Computed values

HSEsol gives Ge3TeSe2 [P3m1] a calculated energy gap of 0.61 eV.

r2SCAN+rVV10 gives Ag2CdSnTe4 [I-42m] a mass density of 5.95 g/cm3, an energy relative to competing phases of 24 meV atom⁻¹ and an E_coh per atom of 2.84 eV atom⁻¹.

hybrid DFT (HSE06) predicts that orthorhombic CaB2C6 [Fmm2, #42] has a HSE06 conduction-band complexity factor of 3, a me* (HSE06, lightest direction) of 0.19 mₑ, a HSE06 conduction-band effective mass in the heavy-mass direction of 1.32 mₑ, a HSE06 minimum direct CB1–CB2 splitting near the CBM of 0.33 eV, an assured HSE06 conduction-band complexity factor of 3 and an assured electron density-of-states effective mass (HSE06) of 0.54 mₑ.

the study of a defect (r2SCAN, along one configuration coordinate) gives Nb at the Mn position in 8-MnP4 a FWHM of the defect emission band at 300 K of 0.20 eV and a HR factor of the defect of 2.3.